Simulation summary

Calculations on BI3 (P63/m) (at 8 GPa) with HSE06+D3 yield a computed band gap of 2.5 eV.